compound & system & theory & remark & result \\
\hline
gas-phase ligand exchange NiCp(NO) + Al(CH3)3 → Ni(CH3)(NO) + Al(CH3)2Cp & - & ωB97X-D3(BJ) & spin-contaminated & Ni–C bond distance (reacting bond, first reactant) 2.14 Å; Mayer bond order (MBO) of the reactive Ni–C bond in the first reactant 1.74; atomic charge of Ni in the first reactant from Hirshfeld population analysis 0.17 e \\
product complex of the gas-phase protolysis Ni(CH2CHCH2)Cp + CH3C(O)OH → Ni(CH3C(O)O)Cp + CH3CHCH2 & S = 0 & ωB97X-D3(BJ) & - & scissile Ni–C bond distance 2.03 Å; Mayer bond order of the Ni–C bond broken in the reaction 1.20; scissile H–O bond distance 2.60 Å; Mayer bond order of the H–O bond broken in the reaction 0.00; d(Ni–O) for the bond formed by the reaction 1.86 Å; Ni-O Mayer bond order (bond formed by the reaction) 0.68 \\